Calculated properties

Formula; Space group; System; Method; Remark; Result
Bi1 Na1 O6 Pb2; P4mm, No. 99; -; mBJ; -; m_h* (harmonic average over directions) 1.880 m0
monoclinic cobalt diantimonide; P2_1/c, No. 14; -; DFT (PBE); -; N(E) within ~0.4 eV of E_F 0.260 states/eV per atom
WMo3S6Se2; Cm; at 3 GPa; r2SCAN+D3(BJ); doubtful; conduction-band effective mass 0.53 m0
O8 Ti3 V1; Cm, No. 8; biaxially strained by -3% in the (001) plane; MACE-MPA-0+D3(BJ) (machine-learned potential); -; volume per atom 11.7 Å³/atom
Ba1 Pd2 Sb2; P4/mmm, No. 123; -; DFT (PBEsol); -; volume per atom 24.7 Å³/atom
bismuth scandate; R3c, No. 161; biaxially strained by -1% in the (0001) plane; DFT (PBEsol); -; "lattice parameter a 5.652 Å; unit-cell edge length c 14.43 Å; crystallographic density D_x 7.535 g/cc; average nearest-neighbor distance 2.098 Å; largest Bi–ligand distance in the first coordination shell 2.442 Å; perpendicular strain ε_⊥ along the (0001) normal 0.929 %"
Eu1 S1 Se1 Tl1; R3m, No. 160; -; MACE-MPA-0 (machine-learned potential); -; lowest zone-centre optic mode frequency (negative when imaginary) 42.95 cm-1
Al1 As3 In2; I-4m2, No. 119; -; MACE-MPA-0 (machine-learned potential); -; volume per atom 27.4 Å³/atom
InGa3O6; Cm; -1% biaxial strain in the (010) plane; PET-OMat-S (machine-learned potential); -; volume per atom 11.7 Å³/atom
ordered SnS0.5Se1.5; P-3m1, No. 164; 0.5 GPa; r2SCAN+D3(BJ); -; m_h* (harmonic average over directions) 0.629 m0
ordered ZnSe0.25S0.75; P-43m, No. 215; -; DFT (PBEsol); -; "lattice parameter a 5.429 Å; crystallographic density D_x 4.533 g/cc; average nearest-neighbor distance 2.341 Å; shortest bond length from S to its first coordination sphere 2.330 Å; largest S–ligand distance in the first coordination shell 2.330 Å"
Ag1 Al1 Co1 Ir1; F-43m, No. 216; -; PET-OMat-S (machine-learned potential); -; "Voigt–Reuss–Hill shear modulus 27.62 GPa; Young's modulus (Voigt–Reuss–Hill average) 78.48 GPa; elastic stiffness constant C11 170.4 GPa; elastic stiffness constant C12 162.2 GPa; elastic stiffness constant C44 73.57 GPa; Poisson's ratio ν_H in the Hill approximation 0.421"